## zinc-blende GeSi (space group F-43m), interstitial As
r2SCAN with HSE06 band edges results
emission FWHM at room temperature for hole capture in charge state -1: 0.17 eV

## PtCu$_{2}$O$_{5}$ (space group C2/c), (0 0 1) surface plane, a half-occupied layer of O termination above a half-occupied layer of Pt, a half-occupied layer of O and O
r²SCAN results
magnetic moment within the atomic spheres of the uppermost O atoms: 0.27 μB

## tellurium dioxide (space group C2/c), oxygen-site vacancy, in the growth that favours it most
r2SCAN+rVV10 with HSE06 band edges results
charge-state +2 formation energy (E$_{F}$ at the VB maximum): -1.66 eV
charge-state +1 formation energy (E$_{F}$ at the VB maximum): -0.05 eV
charge-state 0 formation energy (E$_{F}$ at the VB maximum): 1.31 eV
charge-state -1 formation energy (E$_{F}$ at the VB maximum): 4.59 eV
charge-state -2 formation energy (E$_{F}$ at the VB maximum): 7.32 eV

## Ir$_{3}$Si$_{5}$ (space group P2$_{1}$/c), indium atom occupying a silicon lattice site, site 4e at 0.45 0.22 0.31, in the growth that favours it most
r2SCAN with HSE06 band edges results
defect formation enthalpy with the Fermi energy at midgap: 0.60 eV

## tetragonal barium titanate (space group P4mm)
r²SCAN results
formation enthalpy: -3.41 eV atom⁻¹
measured: formation enthalpy -1659.8 kJ/mol (298 K)

## CoBiSeO$_{6}$ (space group P-31c), (0001) surface plane, a half-occupied layer of Bi termination above 3 O, from the bulk band edges
r2SCAN+U results
ionisation energy: 5.19 eV

## In$_{2}$Au$_{4}$Pd (space group Cmmm), (2 2 1) surface plane, In2Au4Pd termination above In2Au4Pd
r²SCAN results
displacement of surface indium atoms away from the middle of the slab: 0.14 Å
displacement of surface gold atoms away from the middle of the slab: 0.04 Å
displacement of surface palladium atoms away from the middle of the slab: -0.17 Å

## strontium chromate (space group I4$_{1}$/a), phosphorus atom occupying a chromium lattice site
DD-RSH-CAM results
remark: further charges may be stable
transition level ε(0/−1) measured from the VBM: 2.65 eV
transition level ε(0/−1) measured down from the CBM: 3.02 eV

## 4H-silicon carbide, titanium at an interstitial site, in the growth that favours it most
r2SCAN with HSE06 band edges results
charge-state +4 formation energy (E$_{F}$ at the VB maximum): 2.91 eV
charge-state +3 formation energy (E$_{F}$ at the VB maximum): 3.36 eV
charge-state +2 formation energy (E$_{F}$ at the VB maximum): 4.22 eV
charge-state +1 formation energy (E$_{F}$ at the VB maximum): 6.18 eV
charge-state 0 formation energy (E$_{F}$ at the VB maximum): 9.01 eV
charge-state -1 formation energy (E$_{F}$ at the VB maximum): 12.16 eV

## Ba$_{3}$Nb$_{1.5}$As$_{0.5}$O$_{8}$ (space group R-3m), random solid solution
r²SCAN results
enthalpy of mixing: 1.3 meV per atom
interaction parameter of mixing Ω$_{mix}$: 0.044 eV per shared site
density: 5.39 g/cm3
(V − V$_{Vegard}$)/V$_{Vegard}$: -0.1 %

## manganese selenate (space group Pnma), neutral selenium-site vacancy, Se-rich
r2SCAN+U results
defect formation energy: 5.69 eV

## Ag2SnTe2S (space group Cmc21), Ag vacancy
r2SCAN+rVV10 with HSE06 band edges results
transition level ε(0/−1) measured from the VBM: 0.07 eV
transition level ε(0/−1) measured down from the CBM: 0.52 eV

## Nb$_{2}$Li$_{8}$O$_{9}$ (space group P-1), lithium-site vacancy, site 2i at 0.45 0.12 0.26, in the growth that favours it most
r2SCAN with HSE06 band edges results
charge-state +2 formation energy (E$_{F}$ at the VB maximum): 0.44 eV
charge-state 0 formation energy (E$_{F}$ at the VB maximum): 1.87 eV
charge-state -1 formation energy (E$_{F}$ at the VB maximum): 3.33 eV

## monoclinic hafnium oxide (space group P2$_{1}$/c), pair made of a scandium atom occupying a hafnium lattice site and a magnesium atom occupying a hafnium lattice site
PBE0 results
E$_{b}$ (> 0 is attractive) for Mg$_\text{Hf}^{0}$ + Sc$_\text{Hf}^{-1}$ → (Mg$_\text{Hf}$-Sc$_\text{Hf}$)$^{-1}$: 0.30 eV
E$_{b}$ (> 0 is attractive) for Mg$_\text{Hf}^{-2}$ + Sc$_\text{Hf}^{-1}$ → (Mg$_\text{Hf}$-Sc$_\text{Hf}$)$^{-3}$: -0.35 eV

## ordered Mg$_{0.5}$Zn$_{0.5}$Se (space group P-4m2), neutral magnesium-site vacancy, Mg-rich
r2SCAN+rVV10 results
defect formation energy: 5.35 eV

## BaZn5 (space group Cmcm), (001) surface, ending in BaZn3 over 2 Zn
r²SCAN results
WF: 2.73 eV